Computed values

Task: estimate the optB88-vdW//rev-vdW-DF2 result for the reaction Ir(C2H4)2(acac)* → Ir(CH3C(O)CC(CH3)O)(C2H4)2* + H* on Ir(111) precovered with 5.0 C2H5 per nm² (1.61 nm² cell, acac: acetylacetonate) (remark: the same calculation in rev-vdW-DF2 missed its lab check on clean surfaces' barriers; the barrier may be far too high, as the top wasn't joined to the reactant; no saddle, as the path falls straight to the products).
Answer: maximum energy along the proposed reaction path, relative to the adsorbed reactant 2.84 eV